When Ge2Si4C (Cm, monoclinic) is calculated with PBE+D3(BJ), the density of electronic states g(E) within roughly 0.4 eV on either side of the Fermi level is 0.067 states/eV per atom.